Formula; Space group; System; Method; Remark; Result
the reaction 5 Al(C2H5)3(g) + TaCl5(g) → Ta(s) + 5 Al(C2H5)2Cl(g) + 5/2 C2H4(g) + 5/2 C2H6(g); -; -; ωB97M(2) with measured sublimation enthalpies; the same calculation in ωB97M-V missed its lab check; enthalpy of reaction at 298 K -2.12 eV
beta-Ga2O3; C2/m; Cr on Ga's site, charge 0, spin 3/2, on the Ga site with 6 O at a mean 2.00 Å, about Cs symmetry, nucleus: Ga with 6 O at 1.94 to 2.09 Å, 3.04 Å from the atom with the most spin, mean of 2 alike; HSE; the isotropic part lacks core polarization; "A_iso(⁶⁹Ga) 22.7 MHz; dipolar hyperfine coupling T(⁶⁹Ga) (A∥ = A_iso + 2T) 0.93 MHz"
gas-phase reaction WCl6 + SiH4 → WHCl5 + SiH3Cl; -; -; transition-state theory on r2SCAN-D4//ωB97M-V; not checked against measurements; "log10(k_obs/s⁻¹) under pseudo-first-order conditions, 100 Pa co-reactant, 200 °C -8.1; log10(k_obs/s⁻¹) under pseudo-first-order conditions, 100 Pa co-reactant, 300 °C -5.9; log10(k_obs/s⁻¹) under pseudo-first-order conditions, 100 Pa co-reactant, 400 °C -4.4"
a-InGaZnO4 cooled at a rate of 3 × 10¹² K/s; -; "Ga atom (bonded to 4 O; 3.83 Å from the defect) at an O vacancy (charge +2; the missing O was bonded to 1 In and 2 Ga; nearest metals Ga at 2.2 Å, In at 2.5 Å, Ga at 2.7 Å, Ga at 3.2 Å and In at 3.7 Å)"; LAK on r2SCAN geometries; "such values missed their lab check; a learned potential made the glass; includes a lasting rearrangement of the glass"; C_Q(⁷¹Ga) -23.3 MHz
Gd-doped rocksalt Al0.67Sc0.33N with 16.7% of the cation sites substituted; -; zero stress, one Al24Sc16Gd8N48 special quasirandom structure (SQS); r2SCAN+rVV10; this method missed its lab check; ΔE relative to wurtzite 138.1 meV per formula unit
unimolecular decomposition of SOF(g) to SF(g) and O(g); -; -; CCSD(T)//ωB97X-D3(BJ); not checked against measurements; bond dissociation energy D_0 5.29 eV
oxygen-deficient ferroelectric o-phase HfO2 (Pca2_1), uncompensated, O-site vacancy fraction 1.56%; -; (111) film at +2% biaxial strain, Hf32O63 cell, uniform polarization reversal through the tetragonal structure; r²SCAN; "the same calculation in r2SCAN+rVV10 missed its lab check; real films switch at far lower fields"; "intrinsic coercive field for forward switching, from the steepest slope of the energy path 13.9 MV/cm; intrinsic coercive field for backward switching, from the steepest slope of the energy path 14.6 MV/cm"
β-silicon nitride; P63/m, #176; oxygen-on-nitrogen substitution (ON), N site in a shell of 3 Si, mean radius 1.73 Å, charge states +1 and 0 with net moments of 0 μB and 1 μB respectively; DD-r2SCAN; "one charge is never the lowest (negative U); one vibration describes it poorly; such barriers missed their lab check, and real ones can be far lower"; hole capture barrier E_b (classical, CCD, initial charge state q = 0) 1.26 eV
an isolated pair of neutral B and Xe atoms; -; lowest electronic state found, spin-unrestricted; scalar-relativistic r2SCAN; -; "net number of unpaired electrons at 2.8 Å 1; net number of unpaired electrons at 3 Å 1"
α-cristobalite SiO2(101) with 4.9 single silanols per nm²; -; "Ta atom (in C6H21HfN3O4Ta; bonded to 4 O, and to 2 O of the surface) of the adsorbed product of the step Ta-O-H* + Hf(NMe2)4 → Ta-O-Hf(NMe2)3* + HNMe2 (earlier: TaCl5 binds at O-H and loses Cl as HCl, then H2O replaces the grafted group's Cl with OH, releasing HCl (four times)), coverage 0.61 per nm²"; HSE06 ΔSCF on r2SCAN+rVV10 geometries; "not checked against measurements; the product may have lower forms; less sure, as electrons probably drifted into a level that the hole pulls down; less sure for a transition metal in a compound"; ΔBE(Ta 4f7/2) vs. gas-phase TaCl5 (reference Ta bonded to 5 Cl) -1.91 eV
otherwise H-covered Si(110); -; band of the antisymmetric Ge-H stretch of GeH3 bonded to Si (one mode per cell) at the reacting site before the step GeH3* → GeH* + H2(g) (at two bonded surface atoms (Si-GeH3 and Si-H)), 1.3 nm² cell; r2SCAN+rVV10; "not checked against measurements; this method's intensities are noisy on Si and Ge, and weak ones by twofold or more"; infrared band strength per cell for out-of-plane polarisation 0.0 km/mol
bare Pt(111); -; "reaction C5H14NSi* + H2O → SiMe3(NMe2) + OH* at a full inhibitor layer of (dimethylamino)trimethylsilane (bound by SiMe3(NMe2) → SiC5H14N* + ½ H2; 1.8 per nm²), 1.67 nm² cell, gas at 10 Pa"; transition-state theory on rev-vdW-DF2//r2SCAN+rVV10; "r2SCAN+rVV10 missed its lab check on layers' densities and losses; the loss may only thin the layer"; "log10 of net reaction events per site per second at 150 °C, disregarding competing reactions -12.1; log10 of net reaction events per site per second at 250 °C, disregarding competing reactions -9.7; log10 of net reaction events per site per second at 350 °C, disregarding competing reactions -8.0; log10 of net reaction events per site per second at 450 °C, disregarding competing reactions -6.8"
reaction SiH3SiH2* → SiH3* + SiH2* on Si/Ti-terminated C54-TiSi2(131) (axes a < b < c); -; -; harmonic transition-state theory on optB88-vdW//rev-vdW-DF2; the same calculation in rev-vdW-DF2 missed its lab check on barriers; 300 °C reverse rate constant per site at unit coverages, log10(k/s⁻¹) 5.7
Rh(CH2CHCH2)(CO)2(ads) → Rh(CH2CHCH)(CO)2(ads) + H(ads) on the Rh(211) surface; -; -; r2SCAN+rVV10//rev-vdW-DF2; "the same calculation in rev-vdW-DF2 missed its lab check; the slab's lower magnetic state isn't used"; "intrinsic activation energy of the surface step, from the adsorbed reactant 0.40 eV; saddle-point energy with respect to the gaseous reactant -4.50 eV"
gas-phase dissociative ionization e⁻ + SiEt2Cl2 → SiEtCl2⁺ + C2H5 + 2 e⁻; -; -; PBE0-D3(BJ)//ωB97X-D3(BJ); not checked against measurements; thermodynamic threshold energy at 0 K 10.84 eV
neutral Cu atom interacting with a neutral Ga atom in vacuum; -; head-on approach along the lowest potential curve found, at the stated c.m. energy; scalar-relativistic PBE0; not checked against measurements; "classical turning point at 1 eV 1.740 angstrom; classical turning point at 3 eV 1.639 angstrom; classical turning point at 10 eV 1.454 angstrom; classical turning point at 30 eV 1.237 angstrom; classical turning point at 100 eV 0.996 angstrom; classical turning point at 300 eV 0.778 angstrom"
m-Hf0.5Zr0.5O2 (-111) slab in vacuum (P21/c, 2 cation layers); -; alternating Hf and Zr planes, bare surfaces; r2SCAN+rVV10; not checked against measurements; "surface energy (mean of both faces) 1.38 J/m2; relative energy ΔE referenced to monoclinic P21/c bulk 949.7 meV per cation; magnitude of the vacuum-level offset between the two faces 0.05 eV"
Si2CN4 (silicon carbodiimide nitride); Aea2, #41; antimony-on-silicon substitution (SbSi); DD-RSH-CAM; this method missed its lab check; "trap level E_t − E_v (-1/+1) 3.23 eV; trap depth E_c − E_t (-1/+1) 4.24 eV"
Cl-terminated Si0.5Ge0.5(100)-(2×1) (one Cl per dimer atom); -; GeH4 adsorbed, 1.22 nm² surface unit cell; optB88-vdW//r2SCAN+rVV10; "not checked against measurements; one random arrangement of the alloy"; adsorption energy of the intact molecule, negative when bound -0.20 eV
the gas-phase addition Ta((CH3)3CN)(N(CH3)2)3 + N2H4 → Ta((CH3)3CNH)(N(CH3)2)3(NH2NH); -; -; transition-state theory with Eckart tunneling on r2SCAN-D4//ωB97X-D3(BJ); "not checked against measurements; may be far slower at low pressure"; "log10 k_HPL at 100 °C (k in cm³/molecule/s) -19.7; log10 k_HPL at 200 °C (k in cm³/molecule/s) -18.7; log10 k_HPL at 300 °C (k in cm³/molecule/s) -18.0; log10 k_HPL at 400 °C (k in cm³/molecule/s) -17.5"
non-crystalline Al2O3; -; one He atom, passing through a ring of 6 Al and 6 O at one periodic cell's bottleneck, centred 1.7 Å from the nearest atom of the undisturbed structure, closest contact 2.06 Å between He of the gas and O of the glass; r2SCAN+rVV10; "not checked against measurements; a learned potential made the glass"; "bottleneck energy of the easiest permeation path through the glass, relative to the permeant in vacuum 1.40 eV; percolation barrier for diffusion through the glass, measured from the deepest site 1.17 eV; zero-point energy correction to the permeation barrier 0.08 eV"
wurtzite-type Al0.67Sc0.33N with indium substituted on 8.33% of the cation sites; -; zero stress, one Al28Sc16In4N48 special quasirandom structure (SQS); HSE; -; open-circuit LA velocity along c, v_L^D 8.28 km/s
gaseous CClBrI2; -; name: bromochlorodiiodomethane; ωB97M-V//ωB97X-D3(BJ); -; "I 5p contribution to the orbital occupied by the extra electron at the optimized anion geometry 49 %; C 2p contribution to the orbital occupied by the extra electron at the optimized anion geometry 21 %; C 2s contribution to the orbital occupied by the extra electron at the optimized anion geometry 15 %; Br 4p contribution to the orbital occupied by the extra electron at the optimized anion geometry 6 %; Cl 3p contribution to the orbital occupied by the extra electron at the optimized anion geometry 5 %; root-mean-square orbital radius r_rms of the excess electron (relaxed anion) 2.3 angstrom"
clean InP(110); -; "surface P atom (bonded to 3 In, and to Hf of the adsorbate; 0.4 Å below the adsorbate-free surface's top heavy atom) beside intact adsorbed HfCl4, surface coverage 0.68 nm⁻²"; r2SCAN ΔSCF on r2SCAN+rVV10 geometries; its lab check passed, but had no case like this; "E_B(P 2p3/2) (adsorbate-free surface E_vac = 0, calibrated to one experimental line) 133.64 eV; ΔE_B(P 2p3/2) relative to the substrate line 0.32 eV; initial-state part of BE(P 2p3/2) − BE(substrate P 2p3/2) 0.07 eV; final-state (screening) contribution to the P 2p3/2 binding energy shift from the substrate line 0.25 eV"